Simulation summary

- Ga3Al2PAs4 (R3m), -2.4% uniaxial strain parallel to [11-20]: PET-OMat-S+D3(BJ) (machine-learned potential) lowest optical phonon at the zone centre (negative if imaginary) 42.43 cm⁻¹
- Sc2In3Ga3N8 (P3m1): r²SCAN (remark: without LO-TO splitting) highest zone-center phonon frequency 707 cm-1